Q: What does HSE06 + SOC give for In0.3125Al0.0625Ga0.625As0.6875Sb0.3125/In0.0625Al0.5625Ga0.375As0.5Sb0.5 on InP(001)?
A: The conduction-band offset (In$_{0.0625}$Al$_{0.5625}$Ga$_{0.375}$As$_{0.5}$Sb$_{0.5}$ minus In$_{0.3125}$Al$_{0.0625}$Ga$_{0.625}$As$_{0.6875}$Sb$_{0.3125}$) is 0.691 eV, the valence-band offset (In$_{0.3125}$Al$_{0.0625}$Ga$_{0.625}$As$_{0.6875}$Sb$_{0.3125}$ minus In$_{0.0625}$Al$_{0.5625}$Ga$_{0.375}$As$_{0.5}$Sb$_{0.5}$) is 0.141 eV, the theoretical band gap of In$_{0.3125}$Al$_{0.0625}$Ga$_{0.625}$As$_{0.6875}$Sb$_{0.3125}$ is 0.607 eV and the theoretical band gap of In$_{0.0625}$Al$_{0.5625}$Ga$_{0.375}$As$_{0.5}$Sb$_{0.5}$ is 1.44 eV.